DFT results

formula, space group, case, functional, remark, result
Mo, Im-3m, "W migration by the vacancy mechanism, on Mo's site, paired with a vacancy of Mo", r2SCAN, -, QTAIM (Bader) net atomic charge of W at the saddle point -0.01 e; magnetic moment of W at the transition state 0.0 μ_B; V_rel (saddle point) -5.7 Å^3; shortest W-Mo interatomic distance at the saddle point 2.66 angstrom
gas-phase dissociation Fe(CO)3(NCMe) → Fe(CO)3 + MeCN, -, NCMe: acetonitrile, r²SCAN-D4//ωB97X-D3(BJ), not checked against measurements, bond dissociation energy at 0 K 1.41 eV
Mo3Al, Pm-3n, "(210) surface, outer planes as cut: Mo/Al/Mo/AlMo4 at depths of 0.0/0.6/1.1/1.7 Å", RPBE//rev-vdW-DF2, not checked against measurements, surface energy σ (at mid-range chemical potentials) 2.62 J/m2
formation of [Ag(SO4)(H2O)3]⁻ from [Ag(H2O)5]⁺ and SO4²⁻ in aqueous solution with release of 2 H2O, -, "ligand, in any protonation state: sulfate", PBE0-D3(BJ)/SMD//B3LYP-D4 with no outer waters, the same calculation in ωB97M-V/SMD missed its lab check; the method's mean absolute error on like measurements is 8.8 log units; a structure keeps a stray imaginary mode, log10 of the stability constant at 25 °C 7.3